Zn2MnSnO6 in P1
functional: r2SCAN+U+rVV10
largest atomic moment: 2.64 μB
magnetisation: 0.00 T
lead of parallel spins over the best other order: -3 meV per magnetic atom